compound & space group & method & result \\
\hline
V$_{2}$WCr & Fm$\bar{3}$m & r²SCAN & mean Bader atomic volume of vanadium 10.7 Å3; mean Bader atomic volume of tungsten 20.3 Å3; mean Bader atomic volume of chromium 12.8 Å3 \\
Mg$_{5}$ZrRh$_{6}$ & Cmmm & r²SCAN & mean Bader atomic volume of magnesium 5.2 Å3; mean Bader atomic volume of zirconium 12.5 Å3; mean Bader atomic volume of rhodium 24.0 Å3 \\
CaPd$_{2}$P & Pnma & r²SCAN & mean Bader atomic volume of calcium 12.6 Å3; mean Bader atomic volume of palladium 19.6 Å3; mean Bader atomic volume of phosphorus 17.3 Å3 \\
Sc2ZrIr3 & P4/mmm & r²SCAN & mean Bader atomic volume of scandium 9.6 Å3; mean Bader atomic volume of zirconium 12.3 Å3; mean Bader atomic volume of iridium 23.6 Å3 \\
Li$_{2}$PdP$_{2}$O$_{7}$ & Imma & r²SCAN & mean Bader atomic volume of lithium 3.3 Å3; mean Bader atomic volume of palladium 17.3 Å3; mean Bader atomic volume of phosphorus 2.8 Å3; mean Bader atomic volume of oxygen 16.7 Å3 \\
Ag$_{6}$Si$_{2}$O$_{7}$ & P2/c & r²SCAN & mean Bader atomic volume of silver 17.6 Å3; mean Bader atomic volume of silicon 2.8 Å3; mean Bader atomic volume of oxygen 12.9 Å3 \\
Y4NiCu3 & Pmm2 & r²SCAN & mean Bader atomic volume of yttrium 17.5 Å3; mean Bader atomic volume of nickel 24.7 Å3; mean Bader atomic volume of copper 24.7 Å3 \\
LaMgIn$_{6}$ & P4/mmm & r²SCAN & mean Bader atomic volume of lanthanum 24.1 Å3; mean Bader atomic volume of magnesium 8.4 Å3; mean Bader atomic volume of indium 29.1 Å3 \\
C$_{22}$H$_{18}$Br$_{2}$N$_{2}$O$_{8}$ & C2/m & r2SCAN+rVV10 & mean Bader atomic volume of carbon 9.2 Å3; mean Bader atomic volume of hydrogen 4.2 Å3; mean Bader atomic volume of oxygen 16.8 Å3; mean Bader atomic volume of nitrogen 12.5 Å3; mean Bader atomic volume of bromine 35.1 Å3 \\
Mg12RuIn6 & R-3 & r²SCAN & mean Bader atomic volume of magnesium 9.7 Å3; mean Bader atomic volume of ruthenium 38.7 Å3; mean Bader atomic volume of indium 43.1 Å3 \\
B2 PrCd & - & r²SCAN & mean Bader atomic volume of praseodymium 25.6 Å3; mean Bader atomic volume of cadmium 32.4 Å3 \\
Ba$_{6}$Co$_{6}$O$_{16}$F & Cm & r2SCAN+U & mean Bader atomic volume of barium 22.5 Å3; mean Bader atomic volume of cobalt 7.8 Å3; mean Bader atomic volume of oxygen 12.7 Å3; mean Bader atomic volume of fluorine 17.1 Å3 \\
Ba$_{2}$AgS$_{2}$I$_{2}$ & I4/mmm & r2SCAN+rVV10 & mean Bader atomic volume of silver 17.4 Å3; mean Bader atomic volume of barium 27.4 Å3; mean Bader atomic volume of sulfur 25.8 Å3; mean Bader atomic volume of iodine 48.5 Å3 \\
TaV$_{4}$Al$_{3}$ & Pmmm & r²SCAN & mean Bader atomic volume of tantalum 20.9 Å3; mean Bader atomic volume of vanadium 13.4 Å3; mean Bader atomic volume of aluminum 15.0 Å3 \\
Sr$_{2}$AgGa$_{4}$Al$_{3}$ & P$\bar{4}$m2 & r²SCAN & mean Bader atomic volume of strontium 19.4 Å3; mean Bader atomic volume of silver 23.5 Å3; mean Bader atomic volume of gallium 26.7 Å3; mean Bader atomic volume of aluminum 14.8 Å3 \\
Gd$_{2}$(C$_{3}$H$_{2}$O$_{6}$)$_{3}$·6H$_{2}$O & R32 & r2SCAN+rVV10 & mean Bader atomic volume of gadolinium 13.5 Å3; mean Bader atomic volume of hydrogen 1.6 Å3; mean Bader atomic volume of carbon 4.7 Å3; mean Bader atomic volume of oxygen 15.8 Å3 \\